r²SCAN gives Co1 Cu1 Si1 (Pnma) (ISPIN = 1) a mean atomic volume of 10.9 Å^3/atom.

HSE06's gap, shifted by Allen-Heine-Cardona theory (r2SCAN) and a learned potential's expansion (of a structure that only it relaxed) gives kesterite Ag2ZnSnS4 a band gap at 300 K using r2SCAN phonons of 1.57 eV.

r²SCAN gives the Ca1 La2 S2 Si2(01-12) surface (R-3m) a work function of 2.66 eV.

r2SCAN+rVV10 gives Ag1 Cd2 Ga1 Te4 (I-42m) (temperature: 300) a maximum directional lattice thermal conductivity at 300 K from the Boltzmann transport equation with r2SCAN of 2.10 W m⁻¹ K⁻¹, a r2SCAN-BTE orientationally averaged lattice thermal conductivity at 300 K in the isotopically pure limit of 2.07 W m⁻¹ K⁻¹, a 4-phonon to total scattering rate ratio for heat-carrying modes (phonon BTE, r2SCAN, 300 K) of 28.2 %, a phonon mean free path at 50% cumulative lattice thermal conductivity at 300 K (BTE, r2SCAN) of 86.1 nm, a κL along a at 300 K (BTE, r2SCAN) of 2.04 W m⁻¹ K⁻¹ and a lattice thermal conductivity along the b axis at 300 K (BTE, r2SCAN) of 2.04 W m⁻¹ K⁻¹.

Boltzmann equation in r2SCAN+rVV10, with Ca's mass set to 173 gives Ca2Pr3As4Br (R-3m) (temperature: 300, mass of: Ca, mass: 173.0) (remark: without scattering by electrons) a κL along b at 300 K (r2SCAN, phonon BTE, modified mass for one element) of 3.87 W m⁻¹ K⁻¹ and a κL along c at 300 K (r2SCAN BTE, mass of one atomic species changed) of 1.13 W m⁻¹ K⁻¹.

a learned potential gives Al1 Cu4 Si1 (Amm2) (pair: Al Si) a minimum MLIP antisite pair formation energy (cells relaxed with the MLIP, not with DFT) of 0.04 eV and a machine-learned potential energy difference, lowest competing ordering minus the given structure, in cells relaxed by that potential and not by DFT (smallest cells, or any size if clearly below that structure) of -6 meV/atom.

r2SCAN, from the optical spectrum predicts that La1 O4 Sr3 (P4/mmm) has a Drude plasma energy ħω_p of 3.19 eV.

r²SCAN gives KTaO2 (P63/mmc) a bulk modulus K of 163 GPa.

Experiment gives I2 Zr1 (α (β-MoTe2 type), P21/m) a band gap of 0.1 eV (approximate, electrical). G₀W₀@r2SCAN gives I2 Zr1 (P63/mmc) (start: r²SCAN) a smallest vertical quasi-particle gap at the G₀W₀ level with an r²SCAN reference of 1.47 eV and a difference between the direct and fundamental band gaps (G0W0 from r2SCAN) of 0.71 eV.

r²SCAN gives Li1 O6 Re1 Sr2 (I4/m) a mean atomic volume of 12.2 Å^3/atom.

r2SCAN with the gap of HSE06, with independent particles gives As4 Fe2 Ir1 Ni1 Ta1 Ti3 (P2221) a film k at 365 nm of 2.72 and a film n at 365 nm of 3.99.

r²SCAN predicts that Ag1 As2 (P21/c) (temperature: 300) has a lattice thermal conductivity along the c axis at 300 K (BTE, r2SCAN) of 1.14 W m⁻¹ K⁻¹.

r2SCAN+U, with HSE06's ε∞ gives Cu1 Gd1 La1 O6 Ti1 (P1) an εs of 62.1.

Boltzmann equation in PET-MAD, on a structure that the potential relaxed and DFT didn't predicts that KYMg2S4 (R-3m) (temperature: 300) has a direction-averaged lattice thermal conductivity at 300 K from the phonon BTE with a machine-learning interatomic potential of 7.98 W m⁻¹ K⁻¹, a lattice contribution to the thermal conductivity at 300 K, maximum over all directions (Boltzmann transport, machine-learnt potential) of 10.52 W m⁻¹ K⁻¹, a MLIP-BTE phonon thermal conductivity at 300 K, minimised over all directions of 2.90 W m⁻¹ K⁻¹, an anisotropy factor κ_lat(max)/κ_lat(min) at T = 300 K from the BTE with MLIP force constants of 3.62, a κL,avg (300 K, isotopically pure, BTE, MLIP) of 8.15 W m⁻¹ K⁻¹ and an average phonon linewidth-to-frequency ratio at 300 K from the Boltzmann transport equation with a machine-learned interatomic potential of 1.16 %.

r²SCAN predicts that F6 In1 Sn1 (R-3) has a bulk modulus K of 8 GPa.

HSE06 predicts that Mo1 O3 (P63) (wavelength: 193) has an index of refraction at λ = 193 nm (HSE06) of 1.84 and an optical birefringence at a wavelength of 193 nm based on the HSE06 electronic structure of 0.080.